Formula  Space group  System  Method  Remark  Result
Si(110) surface with H termination  -  neutral N atom on Si's site, 1.25 nm² surface cell  RPBE//r²SCAN+rVV10  r2SCAN+rVV10 missed its lab check  segregation energy from the sixth atomic layer to the top atomic layer, with that site's H gone to the gas as ½ H2 (negative if favourable) -1.97 eV
α-cristobalite SiO2(101) with 4.9 single silanols per nm²  -  reaction O-H* + VO(OiPr)3 → O-VO(OiPr)2* + iPrOH (first ligand exchange), 1.63 nm² cell  RPBE//r²SCAN+rVV10  r2SCAN+rVV10 missed its lab check on barriers  Ea (relative to the adsorbed state) 0.55 eV; transition state energy with respect to the isolated reactants 0.88 eV; Ea,rev (from adsorbed products) 0.09 eV; overall energy barrier including desorption (largest rise from any state to a later one) 0.88 eV
zinc-blende GaAs  F-43m, cubic  B_i defect  DD-RSH-CAM  a lower state may be missing; this method missed its lab check  highest thermodynamically stable charge state 1 e; lowest stable charge state -1 e
amorphous form of Ga2O3  -  Ga atom (bonded to 4 O; 3.77 Å from the defect) at interstitial H (charge -1; as H on metal; nearest metals Ga at 1.6 Å, Ga at 2.5 Å, Ga at 2.6 Å, Ga at 2.8 Å and Ga at 3.7 Å)  HSE06 on r²SCAN geometries  such values missed their lab check; a learned potential made the glass; usually not the lowest form at this charge; includes a lasting rearrangement of the glass  ⁷¹Ga quadrupole coupling C_Q (eQV_zz/h) -13.3 MHz
Si28B24N54C8H10 model of amorphous SiBCN with 8 at.% hydrogen  -  one NH3 molecule, in the limiting constriction of one cell, whose centre lies 1.47 Å from the nearest atom of the undistorted network, shortest contact 1.93 Å for H···N  transition-state theory on r²SCAN+rVV10  not checked against measurements; the glass is a bond-switching model; for the intact gas, which may also react with the glass; the gas only turns or shifts at the saddle; counted from a lower form of the glass; a lower path may be missing; uncertain by an order of magnitude or more; a real film may be far more permeable  log₁₀[P/(mol m⁻¹ s⁻¹ Pa⁻¹)] (that cell, dilute gas, 200 °C) -42.5; log₁₀[P/(mol m⁻¹ s⁻¹ Pa⁻¹)] (that cell, dilute gas, 400 °C) -34.5
dissociation of adsorbed CHCHO into adsorbed C2H2 and O on Pt(111)  -  -  harmonic transition-state theory on optB88-vdW//rev-vdW-DF2  the same calculation in rev-vdW-DF2 missed its lab check on barriers  decadic logarithm of the forward rate coefficient in s⁻¹ at 200 °C -5.4; decadic logarithm of the forward rate coefficient in s⁻¹ at 300 °C -2.3; decadic logarithm of the forward rate coefficient in s⁻¹ at 400 °C 0.0; log10 of the reverse rate constant in s⁻¹ at 300 °C, per site at unit coverages 1.9
gas-phase reaction B(NEtMe)3 → B(NHMe)(NEtMe)2 + C2H4  -  -  CCSD(T)//PBE0-D3(BJ)  not checked against measurements  Δ‡H at 298 K (one step) 289.2 kJ mol⁻¹
the reaction MoO2Cl2(g) + 4 BH3(g) → Mo(s) + 2 BH2Cl(g) + 2 BH2OH(g) + H2(g)  -  -  ωB97M-V with measured sublimation enthalpies  this method missed its lab check  enthalpy of reaction at 298 K -5.75 eV
the gas-phase dissociative electron attachment e⁻ + RuOF → RuF⁻ + O  -  -  ωB97M-V//ωB97X-D3(BJ)  not checked against measurements; a ground state's spin is unsure  thermodynamic threshold (T = 0 K) 3.77 eV
GeH4/H(1 ML, fcc)/Ru(0001)  -  molecular adsorption, coverage 0.99 nm⁻²  r²SCAN+rVV10  -  deformation energy of the substrate 0.00 eV; distortion energy of the adsorbate, E_dist,ads 0.00 eV; interaction term of the adsorption energy, with adsorbate and surface in their deformed geometries -0.23 eV; nonlocal correlation contribution to the adsorption energy (dispersion) -0.17 eV; ΔZPE_ads 0.02 eV; highest harmonic wavenumber of the adsorbate 2165 cm^-1
gaseous CaMe2  -  name: dimethylcalcium  CCSD(T)//ωB97X-D3(BJ)  not checked against measurements  vertical IE 7.53 eV; adiabatic ionization energy 7.11 eV; electron affinity at the fixed neutral geometry 0.53 eV; adiabatic electron affinity (AEA) 0.67 eV; VDE of the anion 0.75 eV
2×1-reconstructed Ge(001), otherwise H-terminated  -  reaction Cl* + H* → HCl(g) (recombinative desorption; both atoms leave one Ge atom) with both atoms from the first of two neighbouring top atoms that aren't dimerised (GeH-Cl and SnH-H), 2.56 nm² surface cell  transition-state theory on ωB97M-V//r²SCAN+rVV10  r2SCAN+rVV10 missed its lab check on barriers  log10(k/s⁻¹) at 300 °C -5.1; log10(k/s⁻¹) at 400 °C -2.3; log10(k/s⁻¹) at 500 °C -0.2
amorphous phase of InGaZnO4 (3 K/ps quench)  -  Ga atom (bonded to 4 O at 1.85 to 1.95 Å), sample 7, generated by quenching, no defect introduced  r²SCAN with semicore states  such values missed their lab check; a learned potential made the glass  ⁷¹Ga quadrupole coupling C_Q (eQV_zz/h) -14.4 MHz
4H-SiC  P63mc  vacancy of Si next to interstitial H, 4H polytype, charge -1, spin 1, on the hexagonal site of Si, about C3v symmetry, nucleus: C with 1 H at 1.10 Å and 3 Si at 1.86 Å, 3.31 Å from the atom with the most spin  DD-PBE0 on HSE06 geometries  -  A_iso(¹³C) -4.96 MHz; anisotropic ¹³C HFC A_aniso (A∥ = A_iso + 2A_aniso) -0.09 MHz; spin density integrated over the atom's Voronoi cell 0.007 electrons
reaction in water in which H2O2, acting with the F⁻ anion, oxidizes the Si–Ge bond of SiH2(GeH3)-GeH3 (a molecular model of SiGe)  -  stepwise oxidation mechanism, with 3 additional explicit waters, etchant as a preformed complex at 1 M  PBE0-D3(BJ)/SMD//B3LYP-D4  this method missed its lab check  G(reactant complex) − G(separated reactants) at 25 °C 20.5 kJ mol⁻¹; ΔG at 25 °C from the separated reactants to the first transition state (Si–O bond formation with hydrogen transfer) 71.2 kJ mol⁻¹; ΔGIM relative to the sum of the isolated reactants (adduct intermediate, T = 25 °C) 69.5 kJ mol⁻¹; G(TS2) − G(separated reactants) at 25 °C (TS2: Ge–O formation, Si–Ge and O–O cleavage, H transfer) 94.0 kJ mol⁻¹; ΔG of the product complex vs. separated reactants (25 °C) -382.3 kJ mol⁻¹
c-Si  -  Nb_i defect, charge +2, spin 3/2, about Td symmetry, nucleus: Si with 4 Si at 2.34 to 2.36 Å, 4.83 Å from the atom with the most spin, mean of 4 alike  HSE06  sensitive to the k-mesh  spin density integrated over the atom's Voronoi cell 0.031 electrons; s contribution to the site's PAW-sphere spin magnetisation 0.003 electrons; local p-channel spin population (PAW-sphere projection) 0.010 electrons; integrated d spin density inside the atomic PAW sphere 0.002 electrons
the gas-phase ligand exchange CuCl + AlH(CH3)2 → CuH + Al(CH3)2Cl  -  -  CCSD(T)//ωB97X-D3(BJ)  not checked against measurements; its basis overbinds saddles with such heavy atoms, so the barrier is probably too low  enthalpy of the singlet transition state for step 1 of 2 relative to the separated reactants at 298 K -142.9 kJ mol⁻¹
gas-phase ligand exchange Pt(MeCp)(CH3)3 + Si2H6 → PtH(MeCp)(CH3)2 + CH3SiH2SiH3  -  -  r²SCAN-D4//ωB97X-D3(BJ)  not checked against measurements; part of the path wasn't followed, so the barrier may be higher  Δ‡H at 298 K (singlet PES, referenced to separated reactants) 104.7 kJ mol⁻¹
dissociation of adsorbed SiCl2CH3 into adsorbed SiClCH3 and Cl on W(110)  -  -  harmonic transition-state theory on rev-vdW-DF2  this method missed its lab check on barriers; further bonds break past the saddle  decadic logarithm of the forward rate coefficient in s⁻¹ at 200 °C 12.5; decadic logarithm of the forward rate coefficient in s⁻¹ at 300 °C 12.5; decadic logarithm of the forward rate coefficient in s⁻¹ at 400 °C 12.6; log10 of the reverse rate constant in s⁻¹ at 300 °C, per site at unit coverages 8.8
first intermediate in the aqueous cleavage of the Si-N bond of Si(NH2)3-N(SiH3)2 (a cluster model of silicon nitride) by F⁻ with NH4⁺  -  3 further explicit waters, etchant at 1 mol/L, its parts already together, associative path; at this point: adduct  B3LYP-D4/C-PCM  -  Si–N distance to the leaving group 1.826 angstrom; interatomic distance between Si and O in the new bond 1.685 angstrom; angle between the newly bound group and the leaving group at the reaction center 93 deg
gaseous InH3(CO)  -  name: carbonyltrihydridoindium  ωB97X-D3(BJ)  -  net atomic charge of indium in the Hirshfeld scheme 0.34 e; Hirshfeld (stockholder) charge of each H atom -0.15 e; q_Hirshfeld(CO) 0.13 e
am-Al2O3 with a surface F concentration of 7.2 at./nm²  -  surface Al atom (bonded to 4 O and F, and to O of the adsorbate; 1.9 Å below the adsorbate-free surface's top heavy atom) beside intact adsorbed N2O, surface coverage 0.90 nm⁻²  r²SCAN ΔSCF on r²SCAN+rVV10 geometries  its lab check passed, but had no case like this; one small patch, and a learned potential made the glass; the surface is metastable, as it has a lower form  Al 2p3/2 chemical shift referenced to the substrate's own Al 2p3/2 line 0.89 eV; initial-state Al 2p3/2 chemical shift referenced to the substrate signal 0.73 eV; final-state contribution to the Al 2p3/2 core-level shift relative to the substrate peak 0.16 eV
Cu  Fm-3m, cubic  Si_Cu-C_i pair, 108-site cell, d_pair = 3.29 Å, 3 host neighbors in common, CN(C–Cu) = 6  RPBE on rescaled r²SCAN geometries  not checked against measurements  pair binding energy (positive when binding is favorable) -0.086 eV
gas-phase dissociative electron attachment e⁻ + Si(CH2SiMe3)(OMe)3 → Si(CH2SiMe3)(OMe)2⁻ + OCH3  -  -  B2GP-PLYP-D3(BJ)//ωB97X-D3(BJ)  not checked against measurements  thermodynamic threshold (T = 0 K) 4.03 eV